Simulation summary

Compound, Symmetry, Case, Method, Remark, Work function [eV]
Hf1 O3 Te1 Zr1, -, "neutral Hf vacancy (V_{Hf}) in a sheet, cell size N_atoms = 24", PBEsol, doubtful, 5.22
Br1 Mn1 P1(100), Pca2_1, 8.8 Å thick film, PBE, not the ground state, 5.82
Cu2 S2 Tl1(101), I4/mmm, 10.7 Å thick film, WC, -, 5.31
Ag1 Ti2(001), I4/mmm, 6.0 Å thick film, PBE, -, 3.98